According to DFT (r2SCAN), a La2Ni3 contact on GaN (0001) has an areal energy density of the interface of 0.61 J m⁻².
At the r2SCAN+rVV10 with HSE06 band edges level, monolayer WSe2 on Re(0001) (remark: this method failed a lab check: a barrier's change between two contacts, against spectra) shows an n-type Schottky barrier of 0.689 eV and a p-type Schottky barrier of 1.061 eV.
According to DFT (r2SCAN), an a-SiO2/mostly crystalline HfO2 interface with a 50/50 Nb/Tm mixed-oxide layer (remark: a learned potential made the glass) has a threshold voltage shift of -0.153 V, a thickness added by the inserted layer of 2.942 Å and an excess energy per cation over the crystalline oxide of 0.077 eV.
According to DFT (r2SCAN), a Cr contact on InAlP2 (001) has an areal energy density of the interface of 1.04 J m⁻².
According to r2SCAN+rVV10, hexagonal MoS2 (0001) with a bcc Cs (111) overlayer has a shortest interatomic distance across the interface of 3.32 Å and an interface dipole of -2.62 eV.
According to DFT (r2SCAN), N in place of Ge at the interface of NiGe(101) on Ge(111) (1.79×10¹⁴ per cm²) (remark: another sort of site lies lower; the Fermi level reaches a band edge; an idealized interface; this method failed its lab check) has a ΔSBH for electrons (doped − undoped) of 0.09 eV.
At the DFT (r2SCAN) level, the a-HfO2–largely disordered RhTi interface (remark: a learned potential made the glass; this method failed its lab check) shows an effective gate work function φ_m,eff of 4.034 eV.
According to r2SCAN+rVV10 with HSE06 band edges, monoclinic TiS3 (10-1) on cubic InSb (110) has a valence band lineup (film measured from the substrate) of -0.65 eV and a conduction band lineup (film measured from the substrate) of 0.34 eV.
At the a dielectric-dependent hybrid with spin–orbit coupling level, SrHf0.5Ti0.5O3/KSbO3 on SrTiO3(001) shows a valence band lineup (first layer measured from the second layer) of 0.308 eV, a calculated E_g(first layer) of 4.808 eV and a calculated E_g(second layer) of 1.436 eV.
According to DFT (r2SCAN), a TiGa3 contact on Si (111) has an areal energy density of the interface of 1.07 J m⁻².
According to r2SCAN+rVV10, rhombohedral ScBO3 (10-11) with a wolframite NiWO4 (120) overlayer has an interface separation energy of 0.96 J m⁻², a shortest interatomic distance across the interface of 2.04 Å and an interface dipole of 1.11 eV.
According to r2SCAN+rVV10, hexagonal Hf (10-10) with a tetragonal ZrS (001) overlayer has an interface separation energy of 2.34 J m⁻², a shortest interatomic distance across the interface of 2.39 Å and an interfacial contact potential of -0.64 eV.